r²SCAN+rVV10 gives SiH3Cl adsorbed on dried amorphous SiO2, with strained, exposed Si and 1.4 free OH per nm² (1.45 nm² cell) (remark: one patch of a glass that a learned potential made; the slab has a lower form) a d_min(Si_molecule–O_surface) of 2.85 Å and a net Bader charge on the adsorbed molecule of 0.02 e.

r²SCAN ΔSCF on r²SCAN+rVV10 geometries predicts that a Cl atom (in Cl2HSi; bonded to Si; one of 2 alike) of the adsorbed product of the step Si-H* + SiHCl3 → Si-SiHCl2* + HCl on Si(100)-(2×1), with one H on each dimer atom (coverage 0.85 per nm²) (remark: not checked against measurements; the product may have lower forms) has a chemical shift ΔE_b of the chlorine 2p3/2 binding energy relative to chlorine bonded to silicon in SiHCl₃ vapour of -2.15 eV, a Cl 2p3/2 CLS in the initial-state approximation, relative to Cl bonded to Si in isolated SiHCl₃ molecules of -0.43 eV and a screening contribution to the Cl 2p3/2 binding energy shift with respect to Cl bound to Si in gaseous SiHCl₃ of -1.72 eV.